DFT results

K2LiAgTe2 (Ibam, no. 72) was studied in r²SCAN+rVV10, where its effective electron mass in the b direction equals 0.23 m_e, its conduction-band effective mass along c equals 0.24 m_e and its electron m* (∥ a) equals 0.25 m_e.
PdCu2Ga2 (C2/m, no. 12) was studied in r²SCAN, where its density of states at the Fermi level equals 0.25 per eV per atom.
Within r²SCAN, SrMgCuSn2 (I-4m2, no. 119) is found to have an unscreened plasma frequency of 4.22 eV, a √⟨v_F²⟩ of 8.80 ×10⁵ m/s, a ρλ of 24.6 ×10⁻¹⁶ Ω m², a lowest plasma frequency ω_p of 3.39 eV, a maximum plasma frequency of 4.58 eV and a ρ_0λ along the best axis of 21.4 ×10⁻¹⁶ Ω m².
Within r²SCAN+U, Co2PaO4 (Imma, no. 74) is found to have an electron band mass of 4.10 m_e.
In2AlMoO6 (R3, no. 146) was studied in r²SCAN+U shifted to the HSE06 gap, where its calculated excess of the optical onset over the energy gap equals 1.23 eV, its direct absorption onset at α = 10 μm⁻¹ equals 4.10 eV, its direct optical absorption coefficient α at λ = 589 nm equals 0.20 per μm and its maximum theoretical PV efficiency for a 0.5-micrometer-thick absorber (direct absorption only) equals 7.6 %.
CsNa2BSe3 (Pmmn) was studied in r²SCAN+rVV10, where its E_form equals -1.01 eV per atom.
SrPt2B2C (I4/mmm, no. 139) was studied in r²SCAN, where its avg. Bader vol. (Sr) equals 15.8 Å3, its avg. Bader vol. (Pt) equals 19.1 Å3, its avg. Bader vol. (B) equals 5.2 Å3 and its avg. Bader vol. (C) equals 16.4 Å3.
Within r²SCAN, CaCo12B6 (R-3m, no. 166) is found to have a shortest Co–B distance of 2.02 Å and a shortest Ca–B distance of 3.01 Å.
Ca2CrO4 (Pna21) was studied in r²SCAN+U shifted to the HSE06 gap, where its zero-frequency electronic refractive index equals 1.95, its high-frequency relative permittivity equals 3.82, its refractive index n (λ = 589 nm) equals 2.00, its long-wavelength Δn equals 0.024, its birefringence at a wavelength of 589 nm equals 0.025 and its Abbe value equals 27.
Within r²SCAN, Mn2TaSi (Fm-3m, no. 225) is found to have a magnetization M of 0.25 Bohr magnetons per atom.
Within r²SCAN+rVV10, tin(II) thiocyanate (P-1, no. 2) is found to have an electron effective mass along an axis tilted 16 degrees from [011] of 0.74 m_e, an electron effective mass along an axis tilted 17 degrees from [01−1] of 1.9 m_e and an effective mass m_n* for electrons 3° away from the a axis of 5.7 m_e.
LaMgSi (I4/mmm, no. 139) was studied in r²SCAN, where its E_form equals -0.58 eV per atom.